Computed values

When tetragonal CdHgTe2 (P-4m2) is calculated with PBEsol, the energy of mixing from HgTe and CdTe in the F-43m structure is 4.624 meV/atom.